Formula, Space group, Theory, Result
AgPt6V, P4/mmm, r²SCAN, ⟨q_Bader⟩(V) 1.46 e; ⟨q_Bader⟩(Pt) -0.29 e; ⟨q_Bader⟩(Ag) 0.29 e
KAgCmTe3, Cmcm, r2SCAN+rVV10, ⟨q_Bader⟩(K) 0.81 e; ⟨q_Bader⟩(Ag) 0.01 e; average Bader charge of Cm 1.60 e; ⟨q_Bader⟩(Te) -0.80 e
NaTl2AgF6, R3, r²SCAN, ⟨q_Bader⟩(Na) 0.91 e; ⟨q_Bader⟩(Tl) 1.40 e; ⟨q_Bader⟩(Ag) 0.77 e; ⟨q_Bader⟩(F) -0.75 e
KO6Se2Tl3, C2/m, r²SCAN, ⟨q_Bader⟩(K) 0.87 e; ⟨q_Bader⟩(Tl) 0.76 e; ⟨q_Bader⟩(Se) 1.95 e; ⟨q_Bader⟩(O) -1.18 e